Calculated properties

Calculations on a (001) film of Pt4NiCu4 (about 7 Å thick (on the ordered crystal's own axes)) with optPBE-vdW yield a calculated band-gap energy of 0.00 eV.